DFT results

a-SiO2 (4.1 OH/nm²), H2 adsorbed on a full inhibitor layer of pivalic acid (bound by tBuCOOH + OH* → C5H9O2* + H2O; 2.8 per nm²), surface cell area 1.45 nm² by transition-state theory on HSE06-D3(BJ)//r2SCAN+rVV10 (remark: r2SCAN+rVV10 missed its lab check on layers' densities and losses; one patch of a glass that a learned potential made; the slab has a lower form) => Arrhenius activation energy of molecular desorption (250 °C) 0.04 eV, log10 of the rate constant of molecular desorption in s⁻¹ (150 °C) 12.1, log10 of the rate constant of molecular desorption in s⁻¹ (250 °C) 12.2, log10 of the rate constant of molecular desorption in s⁻¹ (350 °C) 12.3, log10 of the rate constant of molecular desorption in s⁻¹ (450 °C) 12.3
InGaZnO4 in the amorphous phase, O atom (bonded to 1 Ga and 3 Zn; 3.52 Å from the defect) at interstitial H (charge -1; as H on metal; nearest metals Zn at 1.7 Å, In at 1.9 Å, Zn at 2.4 Å, In at 3.1 Å and Ga at 3.5 Å) by r2SCAN (remark: not checked against measurements; a learned potential made the glass; usually not the lowest form at this charge; without the cell's charged background, about 0.2 eV higher per unit of positive charge; with the core hole its sign may differ) => initial-state O 1s binding-energy shift (relative to its element's mean in the defect-free film) 0.74 eV, initial-state O 1s binding-energy shift (relative to the same atom without the defect) -0.04 eV
amorphous indium gallium zinc oxide with an atomic ratio of In:Ga:Zn = 1:2:1, O atom (bonded to 1 In, 2 Ga and 1 Zn; 2.79 Å from the defect) at an O vacancy holding two H (charge +2; as one H on metal and a hydroxyl; the missing O was bonded to 1 In, 2 Ga and 1 Zn; nearest metals Zn at 1.8 Å, In at 2.0 Å, Ga at 2.4 Å, Ga at 2.8 Å and Ga at 3.2 Å) by HSE06 on r2SCAN geometries (remark: such values missed their lab check; a learned potential made the glass; includes a lasting rearrangement of the glass; the sign means little, as η is near 1) => quadrupole coupling C_Q of ¹⁷O -2.65 MHz
cleavage of SiHN(CH3)2* into N(CH3)2* and SiH* on δ-Ni2Si(100) terminated by Ni (axis convention b < a < c) by r2SCAN+rVV10//rev-vdW-DF2 (remark: not checked against measurements) => reaction energy (each species adsorbed separately) 0.31 eV